Simulation summary

We ran PET-MAD-S 1.6+D3(BJ) (machine-learned potential) on rhombohedral Se (No. 148) (at 2 GPa) and found that its lowest optical phonon frequency at Γ (imaginary shown as negative) is 77.55 cm^-1.
When Al3RhRu2 (No. 123) is calculated with DFT-PBEsol, the lowest optical phonon frequency at Γ (imaginary shown as negative) is 123.8 cm^-1.
We ran DFT-r2SCAN on Sc2SnSe (R-3m) (remark: doubtful: it relaxed to a cell whose proportions differ from the given one's by over 8%) and found that its lowest optical phonon frequency at Γ (imaginary shown as negative) is 130.4 cm^-1.
We ran DFT-r2SCAN on HfFeGa5 (P4/mmm) (-2.4% uniaxial strain along [100]) and found that its lowest optical phonon frequency at Γ (imaginary shown as negative) is 98.41 cm^-1.
When AlPd2Y (No. 194) (at 9 GPa) is calculated with DFT-HSE06, the lowest optical phonon frequency at Γ (imaginary shown as negative) is 82.84 cm^-1.
We ran DFT-PBEsol on Al2GaInP4 (No. 156) and found that its lowest optical phonon frequency at Γ (imaginary shown as negative) is 52.94 cm^-1, its Tr(κL)/3 at room temperature is 31.06 W m-1 K-1, its κL perpendicular to c at room temperature is 37.13 W m-1 K-1, its lattice thermal conductivity parallel to c (300 K) is 18.93 W m-1 K-1 and its direction-averaged lattice contribution to the thermal conductivity at room temperature with every element isotopically pure is 31.55 W m-1 K-1.
We ran DFT-r2SCAN on CsIF (No. 139) and found that its lowest optical phonon frequency at Γ (imaginary shown as negative) is 29.67 cm^-1.
We ran revPBE0 on Al6InP6As (No. 160) (on the lattice of GaAl6P6As) and found that its lowest optical phonon frequency at Γ (imaginary shown as negative) is 43.57 cm^-1.
We ran DFT-PBEsol on CaB2HfO6 (No. 167) and found that its lowest optical phonon frequency at Γ (imaginary shown as negative) is 48.08 cm^-1, its average ε∞ is 3.426, its directionally averaged long-wavelength refractive index is 1.851 and its optical birefringence (extraordinary minus ordinary) is -0.137.
When ZnHgSSe (No. 160) (-1% biaxial strain in the (0001) plane) is calculated with Stillinger-Weber (force field), the lowest optical phonon frequency at Γ (imaginary shown as negative) is 40.64 cm^-1.
When CdMgS2 (No. 160) (+0.5% uniaxial strain along [0001]) is calculated with DFT-r2SCAN, the lowest optical phonon frequency at Γ (imaginary shown as negative) is 60.86 cm^-1, the Tr(κL)/3 at room temperature is 13.24 W m-1 K-1, the κL perpendicular to c at room temperature is 14.99 W m-1 K-1, the lattice thermal conductivity parallel to c (300 K) is 9.722 W m-1 K-1 and the direction-averaged lattice contribution to the thermal conductivity at room temperature with every element isotopically pure is 13.78 W m-1 K-1.
We ran DFT-HSE06 on Zn2Cu2La (No. 139) (+3% biaxial strain in the (110) plane, other dimensions held) and found that its lowest optical phonon frequency at Γ (imaginary shown as negative) is 88.56 cm^-1.
We ran DFT-r2SCAN on Ge8SiC (No. 44) (-3.6% biaxial strain in the (001) plane) and found that its lowest optical phonon frequency at Γ (imaginary shown as negative) is 62.98 cm^-1.
We ran DFT-r2SCAN on NiNb2 (No. 69) and found that its lowest optical phonon frequency at Γ (imaginary shown as negative) is 128.4 cm^-1.
When cubic Laves phase Co2Ti (+1.8% shear strain between [001] and [110]) is calculated with DFT-PBEsol, the lowest optical phonon frequency at Γ (imaginary shown as negative) is -36.03 cm^-1.
We ran DFT-r2SCAN on NiFe2Nb (No. 123) (at 2.5 GPa) and found that its lowest optical phonon frequency at Γ (imaginary shown as negative) is 177.2 cm^-1.